Calculated properties

formula, space group, system, method, remark, result
Y2SiO5, P21/c, "C on O's site, site 4e at 0.29 0.07 0.34", r2SCAN with HSE06 band edges, -, unpaired electrons (charge -2) 0.00
BiTa3O9, "P2_1/m, monoclinic", "vacant oxygen site (VO), atomic position 2e: 0.09, 0.25, 0.98", HSE06, "further charges may be stable; By its imaginary polar vibration the perfect crystal would distort at 0 K, and these numbers are for the undistorted form", transition level above valence band (+2/+1) 4.25 eV; transition level below conduction band (+2/+1) 0.00 eV
Bi2(SeO3)3, "P2_1/c, monoclinic", "lithium interstitial (Li_i), under the most favorable growth conditions for the defect", r2SCAN with HSE06 band edges, further charges may be stable, formation energy with Fermi level in mid gap 0.73 eV
Ca3AlSb3, "Pnma, orthorhombic", "(100)-oriented surface, Sb-terminated, with Ca beneath, from the bulk band edges", HSE06, -, ionization energy 3.74 eV
MnS2, Pnnm, "(010) surface, ending in S over Mn", r2SCAN, -, moment within spheres of topmost atoms (Mn) 3.41 μB
ScxY1−xVO4 (x = 0.5), "I4_1/amd, tetragonal", randomly mixed alloy, HSE06, -, "gaps to the conduction edge at other points (near k = (0, 0, 0.19)) 4.45 eV"
orthorhombic ZnSiN2, -, "vacant nitrogen site (VN), Wyckoff site 4a, x = 0.11, y = 0.15, z = 0.41", HSE06, further charges may be stable, transition level above valence band (-1/-2) 4.70 eV; transition level below conduction band (-1/-2) 0.13 eV
Yb2O2(CN2), "P-3m1, trigonal", "(01-11)-oriented surface, O-terminated, with N beneath, from the bulk band edges", r2SCAN, -, ionization energy 5.62 eV